Computed values

## Si, defect pair of a substitutional carbon impurity and a substitutional platinum impurity, charge -1, spin 1/2, about Cs symmetry, nucleus: Si with 4 Si at 2.35 to 2.37 Å, 5.96 Å from the atom with the most spin, mean of 2 alike
r2SCAN on HSE06 geometries results
net spin within the atom's Voronoi cell: 0.020 electrons

## 4H-SiC, defect pair of oxygen replacing carbon and oxygen replacing carbon, 4H polytype, charge +1, spin 1/2, on the hexagonal site of C and the hexagonal site of C, about C1 symmetry, nucleus: Si with 3 C at 1.86 to 1.93 Å and 1 Si at 2.36 Å, 3.25 Å from the atom with the most spin
DD-PBE0 on HSE06 geometries results
remark: this charge is never the stable one
net spin within the atom's Voronoi cell: 0.041 electrons

## baddeleyite-type HfO2, copper replacing hafnium, charge -1, spin 1, about C1 symmetry, nucleus: Hf with 7 O at 2.04 to 2.24 Å, 3.08 Å from the atom with the most spin
DD-PBE0 on HSE06 geometries results
remark: the ground state is unsure
net spin within the atom's Voronoi cell: -0.004 electrons

## alpha-quartz SiO2 [No. 154], defect pair of carbon replacing oxygen and magnesium replacing silicon, charge 0, spin 1, about C1 symmetry, nucleus: Si with 3 O at 1.62 Å and 1 C at 1.84 Å, 1.84 Å from the atom with the most spin
r2SCAN on HSE06 geometries results
remark: the ground state is unsure
net spin within the atom's Voronoi cell: 0.079 electrons

## beta-Si3N4 [P63/m], Pt on Si's site, charge +1, spin 1/2, about Cs symmetry, nucleus: Si with 4 N at 1.71 to 1.74 Å, 3.15 Å from the atom with the most spin
HSE06 results
net spin within the atom's Voronoi cell: 0.004 electrons
local s-channel spin population (PAW-sphere projection): 0.001 electrons
p-orbital spin population in the atom's PAW sphere: 0.003 electrons
d contribution to the site's PAW-sphere spin magnetisation: 0.002 electrons